DD-PBE0 run on interstitial O in a-InGaZnO4 at a reduced density of 4.75 g/cm³, at a site where it rests at charge 0 as a peroxide ion, with O bonded to Ga at 1.91 Å, In at 2.21 Å, and O bonded to Zn at 2.06 Å, In at 2.22 Å, Fermi level at the conduction band minimum, against ½O2 (remark: a learned potential made the glass; not checked against measurements, and a related check on crystals missed; a single hole may be bound too weakly; one site in one model; a lower form of another sort isn't counted) finished: E_f (q = -1) = -0.63 eV
rev-vdW-DF2 run on SiClCH3 adsorbed on Si-terminated NiSi2(111) (remark: this method missed its lab check) finished: formation energy relative to CH4(g), SiH4(g), HCl(g) and H2(g) = -0.94 eV
rev-vdW-DF2 run on CHCHCHCHCHC adsorbed on Ru/Si-terminated CsCl-type RuSi(110) (remark: this method missed its lab check) finished: formation energy ΔE_f with respect to gaseous CH4 and H2 = 7.17 eV
HSE06 (relaxed in HSE06) run on substitutional nitrogen impurity (N_O) in an amorphous oxide of In and Ga in the atomic ratio 2:1, in place of an O atom that was bonded to Ga at 1.87 and 1.92 Å and In at 2.24 Å, Fermi level at the bottom of the conduction band, with 1/2 N2 and 1/2 O2 as references (remark: a learned potential made the glass; not checked against measurements, and a related check on crystals missed; one site in one model; may include the glass's own relaxation) finished: E_f (q = +1) = 4.59 eV, E_f (q = 0) = 4.88 eV, E_f (q = -1) = 3.95 eV